Calculated properties

Compound, Case, Theory, Remark, Result
"supported Pd_4 cluster on bare TiN(111), Ti-terminated", lowest-energy structure lying parallel to the surface, PBEsol, includes a change of the slab's own moment; the slab's magnetism may be an artefact, "smallest Pd-Pd separation within the cluster 2.82 Å; minimum distance to surface Ti atoms 2.50 Å; total Bader charge of the cluster -3.24 e; net spin magnetization of the cluster by Hirshfeld partitioning 0.0 Bohr magnetons; metal–support adhesion energy of the whole cluster, with the free cluster held in its adsorbed shape (positive if bound) 16.24 eV"
Pd5 cluster on Cu(100), lowest-energy structure lying parallel to the surface, r2SCAN+rVV10, -, "smallest Pd-Pd separation within the cluster 2.65 Å; minimum distance to surface Cu atoms 2.46 Å; total Bader charge of the cluster -1.08 e; net spin magnetization of the cluster by Hirshfeld partitioning 0.0 Bohr magnetons; metal–support adhesion energy of the whole cluster, with the free cluster held in its adsorbed shape (positive if bound) 13.95 eV"
Pd4 cluster on Mo(110), lowest-energy structure lying parallel to the surface, r2SCAN+rVV10, -, "smallest Pd-Pd separation within the cluster 2.75 Å; minimum distance to surface Mo atoms 2.54 Å; total Bader charge of the cluster -2.07 e; net spin magnetization of the cluster by Hirshfeld partitioning 0.0 Bohr magnetons; metal–support adhesion energy of the whole cluster, with the free cluster held in its adsorbed shape (positive if bound) 16.37 eV"
Pd_3/m-HfO2(-111) (clean surface), lowest-energy structure lying parallel to the surface, r2SCAN+rVV10, -, "smallest Pd-Pd separation within the cluster 2.64 Å; minimum distance to surface O atoms 2.17 Å; total Bader charge of the cluster -0.05 e; net spin magnetization of the cluster by Hirshfeld partitioning 1.6 Bohr magnetons; metal–support adhesion energy of the whole cluster, with the free cluster held in its adsorbed shape (positive if bound) 4.54 eV"
Pd5 cluster on Co(0001), lowest-energy structure lying parallel to the surface, RPBE, -, "smallest Pd-Pd separation within the cluster 2.76 Å; minimum distance to surface Co atoms 2.52 Å; total Bader charge of the cluster -1.00 e; net spin magnetization of the cluster by Hirshfeld partitioning 1.5 Bohr magnetons; metal–support adhesion energy of the whole cluster, with the free cluster held in its adsorbed shape (positive if bound) 9.64 eV"